Ta5Pd [P-1] by HSE06 hybrid DFT → atomic volume 17.5 Å³/atom
Ga2Al3PAs4 [Imm2] by r2SCAN meta-GGA → atomic volume 22.3 Å³/atom
Ga$_{2}$PAs [Pca2$_{1}$] by PET-OMat-S (machine-learned potential) → atomic volume 20.5 Å³/atom
TaMo2MnRu2 [I4/mmm] by DFT (PBEsol) → atomic volume 14.3 Å³/atom
HfW$_{2}$RuO$_{8}$ [Cmm2] by PET-OMAD-S (machine-learned potential) → atomic volume 11.3 Å³/atom
SrPtAuSn$_{2}$ [P4/nmm] by PET-OMAD-S (machine-learned potential) → atomic volume 23.5 Å³/atom
PtNiAl$_{3}$ [P2$_{1}$/m] by r2SCAN meta-GGA → atomic volume 14.8 Å³/atom
MoGeSi [P4/nmm] by PET-OMat-S (machine-learned potential) → atomic volume 15.2 Å³/atom